ωB97M-V/SMD//B3LYP-D4 run on Si-Si bond cleavage in SiH2(SiH3)-SiH3 (a cluster model of silicon) by F⁻ in aqueous solution, no further explicit waters, etchant at 1 mol/L, associative path (remark: this method missed its lab check; no saddle was found, so a constrained structure stands in for it; with so few waters the separated reactants lie too high, so the etchant seems too reactive) finished: electronic energy of TS1 (Si–F bond formation) relative to the isolated reactants = -28.7 kJ mol⁻¹, ΔEel(TS2, Si–Si cleavage) vs. separated reactants = 3.9 kJ mol⁻¹
RPBE//rev-vdW-DF2 run on the reaction Ti(CH3)Cl3* + H* → TiCl3* + CH4* on Al-terminated Al3Ti(110) (remark: the barrier may be far too high, as the path may not begin at the reactant's lowest pose) finished: activation energy relative to the separately adsorbed reactants = 0.74 eV
harmonic transition-state theory on rev-vdW-DF2 run on surface reaction CH2CHCHO* + O* ⟶ CH2CHCO* + OH* on the Ni(111) slab (remark: this method missed its lab check on barriers) finished: log10 of the forward rate constant in s⁻¹ at 200 °C, per site at unit coverages = 0.5, log10 of the forward rate constant in s⁻¹ at 300 °C, per site at unit coverages = 2.8, log10 of the forward rate constant in s⁻¹ at 400 °C, per site at unit coverages = 4.3, log10 kb (s⁻¹ per site, unit coverages) at 300 °C = 3.5
HSE06 hybrid DFT run on an N dangling bond (backed by two Si and one Ga) with O in place of the N near the interface of Si3N4 on the polar faces of Al0.25Ga0.75N, 1.4 Å into the amorphous Si3N4 from interface 1, the metal face, (0001), of Al0.25Ga0.75N against Si3N4 (remark: one site in one model; a metastable level; its depth differs with its charge; this method missed its lab check) finished: (-1/-2) charge transition level above the VBM of Al0.25Ga0.75N = 3.51 eV
r2SCAN+rVV10 run on amorphous Hf2Si2O5N2, reaction Si-O + HBr → Si-Br + H-O of one molecule with one Si-O bond, at one 1.6 Å bond picked for a low transition state and for a low product, with the attacked Si bonded to 3 O and 1 N, and the leaving O to 1 Si and 1 Hf at an angle of 137° to the bond, at the transition state (remark: a learned potential made the glass; the highest of 2 saddles; the attacked bond doesn't fully break) finished: distance between the attacked Si and the leaving O = 1.71 Å, Si–Br distance (attacked atom to the molecule's Br) = 2.81 Å, Br–H distance (Br from the molecule, H the transferred atom) = 2.00 Å, distance between the leaving O and the transferred H = 1.02 Å
ωB97M-V/C-PCM//B3LYP-D4 run on the aqueous oxidation of the Si-Si bond of Si(OH)2-Si on an edge of a ten-atom cage cut from silicon and capped with H, as on a (100) face (a cluster model of silicon) by ClO⁻, 3 further explicit waters, etchant at 1 mol/L, one-step oxidation (remark: this method missed its lab check; only the oxidant's O transfer was searched, and its Cl transfer may be much faster) finished: activation free energy at 25 °C (largest rise from the reactants or any earlier minimum) = 30.1 kJ mol⁻¹, log10 of the reaction rate per bond in 1/s from the Eyring equation at 25 °C with 1 M etchant = 7.5
rev-vdW-DF2 run on hydroxylated α-cristobalite SiO2(101) (single silanols, 4.9 OH/nm²), band of the O-H stretch of hydrogen-bonded OH bonded to Si (one mode per cell) at the reacting site before the step Zr-O-H* + Hf(NMe2)4 → Zr-O-Hf(NMe2)3* + HNMe2 (earlier: ZrCl4 binds at O-H and loses Cl as HCl, then H2O replaces the grafted group's Cl with OH, releasing HCl (three times)), 1.6 nm² cell finished: mean bond length ⟨r⟩ of the stretching bonds = 0.994 Å
ωB97M-V//r2SCAN+rVV10 run on atomic N adsorbed on hydroxylated α-Al2O3(1-102), with 4.1 terminal OH and 4.1 bridging OH per nm², coverage 0.82 per nm² (remark: not checked against measurements; at best metastable, as a reacted form is lower in r2SCAN+rVV10; a bond of the surface opens) finished: adsorption energy E_ads (negative = exothermic) = -1.04 eV, adsorption energy using one-half the total energy of free N2 as the zero = 3.97 eV
ωB97M-V//ωB97X-D3(BJ) run on gas-phase dissociation Cu(MeCp)2⁺ → Cu(MeCp) + MeCp⁺ (remark: not checked against measurements; a ground state's spin is unsure) finished: dissociation energy D_0 = 3.39 eV
RPBE on rescaled rev-vdW-DF2 geometries run on H out-diffusion at the Ru(10-11) surface, 1.5 H atoms/nm², from its most stable site up to 2.15 Å deep to that on the surface (remark: the same calculation in rev-vdW-DF2 missed its lab check) finished: overall electronic energy barrier (w/o ZPVE) = 0.47 eV
PBEsol on HSE06 geometries run on zincite (zinc oxide), Re-for-Zn substitution, charge +3, spin 1, about C3v symmetry, nucleus: Zn with 4 O at 1.95 to 2.09 Å, 3.46 Å from the atom with the most spin, mean of 3 alike (remark: the isotropic part lacks core polarization) finished: isotropic hyperfine coupling constant of ⁶⁷Zn = 8.09 MHz, axial component (A∥ − A_iso)/2 of the ⁶⁷Zn hyperfine tensor = 0.52 MHz
LAK on r2SCAN geometries run on a-In-Zn-O (cation ratio In:Zn = 1:5), O atom (bonded to 2 In and 3 Zn; 2.66 Å from the defect) at an O vacancy holding two H (charge +2; as one H on metal and a hydroxyl; the missing O was bonded to 2 In and 2 Zn; nearest metals Zn at 1.8 Å, In at 2.4 Å, In at 2.4 Å, Zn at 2.8 Å and Zn at 3.6 Å) (remark: such values missed their lab check; a learned potential made the glass) finished: ¹⁷O quadrupole coupling constant (C_Q) = 1.10 MHz